Simulation summary

[HSE06 on r2SCAN geometries] amorphous mixed oxide of indium, gallium and zinc in the atomic proportions 2:1:3, In atom (bonded to 5 O; 2.76 Å from the defect) at interstitial H (charge -1; as a hydroxyl; nearest metals Zn at 2.6 Å, Zn at 2.6 Å, In at 2.6 Å, In at 2.8 Å and In at 2.8 Å) (remark: such values missed their lab check, which had only other elements; a learned potential made the glass; it may ionize in a larger cell; metals trap two of the electrons, and in HSE06 such forms are almost never as stable as charge +1; includes a lasting rearrangement of the glass): ¹¹⁵In nuclear quadrupole coupling constant (C_Q) = -181 MHz
[LAK on r2SCAN geometries] amorphous mixed oxide of indium, gallium and zinc in the atomic proportions 3:1:1, In atom (bonded to 5 O; 3.49 Å from the defect) at an O vacancy (charge +2; the missing O was bonded to 4 In; nearest metals In at 2.2 Å, In at 2.4 Å, In at 2.5 Å, In at 2.8 Å and Zn at 3.3 Å) (remark: such values missed their lab check, which had only other elements; a learned potential made the glass; includes a lasting rearrangement of the glass): ¹¹⁵In nuclear quadrupole coupling constant (C_Q) = -350 MHz
[DFT (r2SCAN)] amorphous oxide of In and Ga in the atomic ratio 3:1, In atom (bonded to 5 O; 3.99 Å from the defect) at an O vacancy (charge +2; the missing O was bonded to 3 In; nearest metals In at 2.5 Å, In at 2.6 Å, In at 2.9 Å, Ga at 3.1 Å and In at 3.2 Å) (remark: such values missed their lab check, which had only other elements; a learned potential made the glass; includes a lasting rearrangement of the glass): ¹¹⁵In nuclear quadrupole coupling constant (C_Q) = -329 MHz, asymmetry parameter η of the electric field gradient tensor = 0.59
[HSE06 on r2SCAN geometries] amorphous oxide of In and Zn in the atomic ratio 2:1, In atom (bonded to 6 O at 2.07 to 2.57 Å), defect-free, quenched sample 4 (remark: such values missed their lab check, which had only other elements; a learned potential made the glass; the sign means little, as η is near 1): ¹¹⁵In nuclear quadrupole coupling constant (C_Q) = 180 MHz
[HSE06 on r2SCAN geometries] amorphous In-Ga-Zn oxide (In:Ga:Zn = 1:3:6), In atom (bonded to 5 O; 3.32 Å from the defect) at an O vacancy holding one H (charge +1; as H on metal; the missing O was bonded to 3 In and 1 Zn; nearest metals In at 2.2 Å, In at 2.5 Å, Zn at 2.5 Å, In at 2.5 Å and In at 3.0 Å) (remark: such values missed their lab check, which had only other elements; a learned potential made the glass): ¹¹⁵In nuclear quadrupole coupling constant (C_Q) = -150 MHz
[DFT (r2SCAN)] amorphous In-Ga oxide (In:Ga = 2:1), In atom (bonded to 5 O; 3.84 Å from the defect) at interstitial H (charge +1; as a hydroxyl; nearest metals In at 2.3 Å, Ga at 2.4 Å, Ga at 2.7 Å, In at 3.0 Å and In at 3.2 Å) (remark: such values missed their lab check, which had only other elements; a learned potential made the glass): ¹¹⁵In nuclear quadrupole coupling constant (C_Q) = 267 MHz, asymmetry parameter η of the electric field gradient tensor = 0.37
[HSE06 on r2SCAN geometries] amorphous mixed oxide of indium, gallium and zinc in the atomic proportions 2:1:1, In atom (bonded to 6 O; 3.87 Å from the defect) at two interstitial H from a split H2 (charge 0; as one H on metal and a hydroxyl; the metals nearest to either H are In at 1.7 Å, Zn at 2.5 Å, Ga at 2.6 Å, In at 2.6 Å and Ga at 3.0 Å) (remark: such values missed their lab check, which had only other elements; a learned potential made the glass; the structure isn't a minimum in HSE06): ¹¹⁵In nuclear quadrupole coupling constant (C_Q) = 164 MHz
[LAK on r2SCAN geometries] In2O3 (amorphous), In atom (neighbours O at 2.05, 2.06, 2.19 and 2.48 Å; H at 1.82 Å; nearest metal In at 3.14 Å; 1.82 Å from the defect) at an O vacancy holding two H (charge +2; as one H on metal and a hydroxyl; the missing O was bonded to 4 In; nearest metals In at 2.0 Å, In at 2.3 Å, In at 2.4 Å, In at 2.9 Å and In at 4.0 Å) (remark: such values missed their lab check, which had only other elements; a learned potential made the glass): ¹¹⁵In nuclear quadrupole coupling constant (C_Q) = -280 MHz, asymmetry parameter η of the electric field gradient tensor = 0.49
[HSE06 on r2SCAN geometries] amorphous oxide of In and Zn in the atomic ratio 1:3, In atom (bonded to 5 O; 3.42 Å from the defect) at an O vacancy (charge +2; the missing O was bonded to 2 In and 2 Zn; nearest metals Zn at 2.1 Å, Zn at 2.5 Å, In at 2.5 Å, Zn at 2.9 Å and In at 2.9 Å) (remark: such values missed their lab check, which had only other elements; a learned potential made the glass; includes a lasting rearrangement of the glass; the sign means little, as η is near 1): ¹¹⁵In nuclear quadrupole coupling constant (C_Q) = 230 MHz
[DFT (r2SCAN)] amorphous oxide of In and Zn in the atomic ratio 1:2, In atom (bonded to 6 O; 3.91 Å from the defect) at an O vacancy holding one H (charge -1; as H on metal; the missing O was bonded to 1 In and 3 Zn; nearest metals Zn at 1.9 Å, Zn at 2.1 Å, In at 2.3 Å, Zn at 2.4 Å and Zn at 2.8 Å) (remark: such values missed their lab check, which had only other elements; a learned potential made the glass; it may ionize in a larger cell; metals trap two of the electrons, and in HSE06 such forms are almost never as stable as charge +1): ¹¹⁵In nuclear quadrupole coupling constant (C_Q) = -206 MHz, asymmetry parameter η of the electric field gradient tensor = 0.73
[LAK on r2SCAN geometries] amorphous mixed oxide of indium, gallium and zinc in the atomic proportions 10:1:1, In atom (bonded to 4 O; to 5 O without the defect; 2.43 Å from the defect) at an O vacancy (charge 0; the missing O was bonded to 4 In; nearest metals In at 1.8 Å, In at 2.0 Å, In at 2.4 Å, In at 2.7 Å and In at 3.9 Å) (remark: such values missed their lab check, which had only other elements; a learned potential made the glass): ¹¹⁵In nuclear quadrupole coupling constant (C_Q) = -253 MHz
[HSE06 on r2SCAN geometries] amorphous mixed oxide of indium, gallium and zinc in the atomic proportions 2:3:1, In atom (bonded to 5 O at 2.07 to 2.23 Å) (the lower in coupling of 2 such), defect-free, quenched sample 4 (remark: such values missed their lab check, which had only other elements; a learned potential made the glass; the sign means little, as η is near 1): ¹¹⁵In nuclear quadrupole coupling constant (C_Q) = 200 MHz